DFT results

r²SCAN on HSE06 geometries predicts that interstitial F in zinc-blende SiGe (space group F-43m) (an ordered alloy, charge 0, spin 1/2, about Cs symmetry, nucleus: Ge with 4 Si at 2.38 to 2.41 Å, 3.27 Å from the atom with the most spin, mean of 2 alike) (remark: this charge is never the stable one) has a net unpaired spin inside the atomic Voronoi polyhedron of 0.013 electrons.
r²SCAN-D4/SMD//B3LYP-D4 predicts that the aqueous cleavage of the Si-N bond of Si(OH)3-NH2 (a cluster model of silicon nitride) by water (2 further explicit waters, in pure water, associative path) (remark: this method missed its lab check; ωB97M-V's Si-N barriers are far below those from measured etch rates) has a ΔG‡ at 25 °C (maximum rise in G from the reactants or any prior minimum) of 38.3 kJ mol⁻¹ and a log₁₀(k_TST/s⁻¹) per bond (pure H₂O, 25 °C) of 6.1.
PBE0-D3(BJ) predicts that gaseous SbCl2(OtBu) has a coordination bond length Sb-Cl, central atom to ligand of 2.359 Å, a coordination bond length Sb-O, central atom to ligand of 1.913 Å, an intrinsic atomic orbital charge on the central Sb of 1.21 e and a Bader partial charge on the Sb centre of 1.73 e.
ωB97M-V/SMD//B3LYP-D4 with 12 explicit outer waters plus a DLPNO-CCSD(T) correction found without them predicts that the aqueous ligand substitution [Hf(OH)4(H2O)2] + CH2O2 → [Hf(CHO2)(OH)3(H2O)2] + H2O (ligand, in any protonation state: formate) (remark: not checked against measurements, and ωB97M-V/SMD's mean absolute error on binding constants is 1.8 log units) has a logarithmic equilibrium constant log K at 25 °C of 4.9.
rev-vdW-DF2 predicts that HCO adsorbed on the Si-terminated (112) surface of tetragonal MoSi2 (remark: this method missed its lab check) has a formation energy E_f with respect to gaseous CH4, H2O and H2 of 1.30 eV.
r²SCAN+rVV10 gives polar orthorhombic (Pca2_1) Hf0.5Zr0.5O2, Ga on 6.25% of cation sites, Sc on 6.25% of cation sites, compensating O vacancies on 3.12% of O sites (fully relaxed, one Hf14Zr14Ga2Sc2O62 SQS, uniform switching through the tetragonal P4_2/nmc structure) (remark: not checked against measurements; a more distorted form of the stress-free polar phase is lower; includes an atom's hop to another site) an energy barrier for polarization reversal of 41.3 meV per formula unit, a total energy change on polarization reversal with the dopant configuration frozen of 29.8 meV per formula unit and a spontaneous polarisation along c, taken as half the switched charge of 44.1 μC cm⁻².
transition-state theory on r²SCAN+rVV10 gives trichloro(cyclopentadienyl)hafnium adsorbed on Si(100)-(2×1):H with one H per dimer atom (1.18 nm² supercell, gas pressure 10 Pa) (remark: not checked against measurements) a log10 of the fractional coverage of physisorbed or chemisorbed intact molecules in equilibrium with the gas at 250 °C, not counting reactions of -9.9.
ωB97M-V//r²SCAN+rVV10 predicts that the reaction Al* + 3 F* + CH4(g) → Al vacancy + AlF2(CH3)(g) + HF(g) at a top Al atom (originally bonded to 2 O and 2 F) on am-Al2O3 with 7.2 F per nm² of surface (1.11 nm² surface cell) (remark: r2SCAN+rVV10 missed its lab check on which materials etch; one patch of a glass that a learned potential made; the surface is metastable, as it has a lower form) has an overall reaction energy per atom removed of 4.85 eV.
DFT-r2SCAN predicts that the Os_Si defect in β-Si3N4 (net spin moment: 1 μB for charge -3, 2 μB for charge -4) (remark: one charge is never the lowest (negative U); the spin is unsure; an unsure charge correction; such values missed their lab check) has a Franck–Condon relaxation energy in charge state -3 after a vertical transition from charge state -4 of 0.90 eV, a HR factor, q = -3, starting at the q = -4 geometry of 18, a ħΩ (charge -3, -3/-4 configuration coordinate) of 42 meV, a Franck–Condon relaxation energy in charge state -4 after a vertical transition from charge state -3 of 0.99 eV, a HR factor, q = -4, starting at the q = -3 geometry of 18 and a ħΩ (charge -4, -3/-4 configuration coordinate) of 46 meV.
HSE06 ΔSCF on r²SCAN geometries predicts that a Ga atom (neighbours O at 1.74, 1.76 and 1.78 Å; nearest metal Ga at 3.07 Å; 2.49 Å from the defect) at an O vacancy (charge +2; the missing O was bonded to 1 In, 1 Ga and 1 Zn; nearest metals Zn at 2.2 Å, Ga at 2.5 Å, In at 2.7 Å, Ga at 3.2 Å and In at 3.4 Å) in InGaZnO4 (amorphous, quench rate = 3 K/ps) (remark: not checked against measurements; a learned potential made the glass; without the cell's charged background, about 0.2 eV higher per unit of positive charge) has a Ga 2p chemical shift in binding energy, referenced to the average of all Ga sites in the defect-free film of 1.06 eV.
ωB97M-V//r²SCAN+rVV10 gives the reaction O-H* + O-SiH2(NEt2)* → (O)2SiH2* + HNEt2 (later ligand exchange; following O-H* + SiH2(NEt2)2 → O-SiH2(NEt2)* + HNEt2; the grafted Si is bonded to one O of the surface) on amorphous SiO2 with a surface OH concentration of 4.1 per nm² (1.45 nm² surface cell) (remark: not checked against measurements; may be largely strain; one patch of a glass that a learned potential made) a reaction energy to the separated products of 0.24 eV, a reaction energy ΔE before by-product desorption, products adsorbed of -0.38 eV and a desorption energy of the gaseous product of 0.62 eV.
r²SCAN + T-matrix and Boltzmann transport predicts that P on As's site in cubic BAs (space group F-43m) (neutral, 1e20 defects/cm³) (remark: this method missed its lab check) has a relative lowering of the 300 K lattice thermal conductivity of 82 % and an increase in thermal resistivity at 300 K of 3.1 m K/kW.
DFT-HSE06 predicts that GaN (wurtzite), Sc content 25% of cation sites (no applied stress, one SQS realization with cell contents Ga36Sc12N48) has an a-axis lattice parameter of 3.273 Å and a cell length c of 5.200 Å.
ωB97M-V/SMD//B3LYP-D4 with no outer waters and a literature proton hydration energy predicts that the dissociation of [Cd(H2PO4)(H2O)5]⁺ into [Cd(HPO4)(H2O)5] and H⁺ in aqueous solution (ligand, in any protonation state: phosphate) (remark: this method missed its lab check; the method's mean absolute error on like measurements is 4.1 log units) has a pK_a at 25 °C of 5.6 and a ΔG° of reaction at 25 °C of 31.8 kJ mol⁻¹.
HSE06 on r²SCAN+rVV10 geometries gives layered hexagonal (held flat) AlN with compensating vacancies on 2.08% of the cation sites and compensating vacancies on 2.08% of the N sites (Al47N47 cell at its equilibrium lattice parameters) (remark: this method missed its lab check) a computed bandgap (counting any defect levels) of 2.50 eV.
PBEsol on HSE06 geometries predicts that the Zn_Si defect in sinoite (Si2N2O) (charge -1, spin 1/2, about C1 symmetry, nucleus: Zn with 1 O at 1.85 Å and 3 N at 1.91 to 2.03 Å, part of the defect, 2.03 Å from the atom with the most spin) (remark: the isotropic part lacks core polarization) has a ⁶⁷Zn Fermi contact parameter a of -13.5 MHz and a Zn-67 anisotropic HFCC A_dip (A∥ = A_iso + 2A_dip) of -6.12 MHz.
CCSD(T)//ωB97X-D3(BJ) predicts that the gas-phase dissociative electron attachment e⁻ + BHI → BH⁻ + I (remark: not checked against measurements) has a thermochemical threshold at 0 K of 2.56 eV.
r²SCAN-D4//ωB97X-D3(BJ) predicts that the gas-phase ion-pair formation e⁻ + TiMeCl2 → TiMeCl⁺ + Cl⁻ + e⁻ (remark: not checked against measurements) has a thermochemical threshold at 0 K of 8.61 eV.
DFT-r2SCAN predicts that interstitial O at the Σ3 (111)[1-10] symmetric tilt grain boundary in RuAl with the CsCl structure (most stable interstitial site, solute coverage of 1 atom per 0.62 nm²) (remark: not checked against measurements) has an E_seg relative to a bulk RuAl interstitial site (negative = bound) of -0.62 eV.
r²SCAN+rVV10 predicts that a shorted capacitor of tetragonal (P4mm) KNbO3 (001) between TiC(001) electrodes (16 cation planes thick, ending in NbO2 below and KO above, rock-salt TiC strained to fit the film, abrupt single-domain model) (remark: not checked against measurements; the electrode is strained by up to 8.1%; sensitive to the k-mesh; carriers spilled into the film in r2SCAN+rVV10, so barriers and fields reflect a pinned band edge, not the interface; such voltages were far off in lab checks, mostly with the wrong sign) has a built-in potential at zero displacement field (top minus bottom electron barrier) of 0.19 V.
rev-vdW-DF2 gives SiI4/TiSi(210) (Si termination, lattice parameters b < c < a) (remark: this method missed its lab check on binding energies; an adsorbate has partly split; some starts fell apart, so it may be short-lived) a harmonic Gibbs free energy of adsorption at 10 Pa and 200 °C of -1.67 eV, a harmonic Gibbs free energy of adsorption at 10 Pa and 300 °C of -1.42 eV and a harmonic Gibbs free energy of adsorption at 10 Pa and 400 °C of -1.17 eV.
r²SCAN+rVV10//rev-vdW-DF2 predicts that C2H5* → CH3* + CH2* on the Al-terminated γ-TiAl (110) surface (remark: the same calculation in rev-vdW-DF2 missed its lab check; the slab's lower magnetic state isn't used) has an activation barrier relative to the adsorbed reactant of 1.16 eV.
B3LYP-D4/C-PCM with no outer waters predicts that the [InCl(H2O)5]²⁺ complex in water (octahedral, S = 0) has a bond length d(In-Cl) of 2.402 Å, a shortest In–O(water) distance of 2.226 Å and a maximum In–O(water) bond length of 2.236 Å.
DFT-r2SCAN gives an O atom (bonded to 2 In and 1 Ga; 2.61 Å from the defect) at an O vacancy holding two H (charge 0; as two H on metals; the missing O was bonded to 3 In and 1 Ga; nearest metals In at 2.2 Å, In at 2.2 Å, In at 2.2 Å, Ga at 2.3 Å and In at 3.1 Å) in non-crystalline In–Ga–Zn oxide with [In]:[Ga]:[Zn] = 4:1:1 (remark: not checked against measurements; a learned potential made the glass; with the core hole its sign may differ) an O 1s XPS binding energy shift (initial-state approximation) referenced to the mean of all O sites in the defect-free film of -0.17 eV and an initial-state O 1s core-level binding energy shift relative to the same atom in the defect-free structure of 0.02 eV.
ωB97M-V/C-PCM//B3LYP-D4 with no outer waters and a literature proton hydration energy predicts that the formation of [Zn(C2H8N2)(OH)(H2O)2]⁺(aq) from [Zn(C2H8N2)(H2O)4]²⁺(aq) with release of H⁺ and H2O into solution (ligand, in any protonation state: ethylenediamine) (remark: the same calculation in ωB97M-V/SMD missed its lab check) has a pK_a at 25 °C of 6.7.
ωB97M-V//ωB97X-D3(BJ) gives the gas-phase dissociation 1-C4F8⁺ → C2F5⁺ + C2F3 (parent molecule: octafluoro-1-butene) (remark: not checked against measurements) a dissociation energy at 0 K of 3.55 eV.
HSE06 (partly with r²SCAN force constants) + T-matrix and Boltzmann transport gives Fe on Ga's site in beta-Ga2O3 (space group C2/m) (octahedral Ga site, neutral, 5 unpaired electrons, 1e20 defects/cm³, averaged over directions) (remark: the same calculation in r2SCAN missed its lab check; leaves out scattering by the defect's spin or reorientation; the change in the bonds probably reaches beyond the atoms calculated; probably a little high, from the phonon mesh) a relative lowering of the 300 K lattice thermal conductivity of 0.54 % and an increase in thermal resistivity at 300 K of 0.34 m K/kW.
ωB97M-V//ωB97X-D3(BJ) predicts that the gas-phase dissociation InCl2(AsH3)⁻ → InCl(AsH3) + Cl⁻ (remark: not checked against measurements) has a dissociation energy at 0 K of 1.64 eV.
transition-state theory on optB88-vdW//r²SCAN+rVV10 gives the reaction C5HF6O2* + H2 → Hhfac + H* at a full inhibitor layer of hexafluoroacetylacetone (enol) (bound by Hhfac → C5HO2F6* + ½ H2; 2.7 per nm²) on bare Cu(111) (1.48 nm² cell, gas at 10 Pa) (remark: r2SCAN+rVV10 missed its lab check on layers' densities and losses; a lower path may exist) a base-10 logarithm of the per-site net rate in s⁻¹ at 150 °C, assuming no competing reactions of -4.9, a base-10 logarithm of the per-site net rate in s⁻¹ at 250 °C, assuming no competing reactions of -3.5, a base-10 logarithm of the per-site net rate in s⁻¹ at 350 °C, assuming no competing reactions of -2.5 and a base-10 logarithm of the per-site net rate in s⁻¹ at 450 °C, assuming no competing reactions of -1.8.
DFT-r2SCAN predicts that an O atom (bonded to 1 In and 3 Zn at 2.00 to 2.17 Å) in amorphous indium zinc oxide with an atomic In:Zn ratio of 1:3 (pristine, quenched model 2) (remark: such values missed their lab check; a learned potential made the glass) has a NQCC C_Q for ¹⁷O of 3.00 MHz and an EFG asymmetry parameter η of 0.48.
CCSD(T)//ωB97X-D3(BJ) gives Cu(CO)⁺ formation from gas-phase CuCl(CO) (e⁻ + CuCl(CO) → Cu(CO)⁺ + Cl + 2e⁻) (remark: not checked against measurements) a thermochemical threshold at 0 K of 11.67 eV.
scalar-relativistic CCSD(T) gives an isolated neutral Ar–Pb atom pair (zero of energy at infinitely separated atoms, lowest electronic state obtained) (remark: not checked against measurements; lacks spin-orbit coupling, which matters here) an energy relative to the separated atoms at R = 2.8 Å of 0.126 eV and an energy relative to the separated atoms at R = 3 Å of 0.007 eV.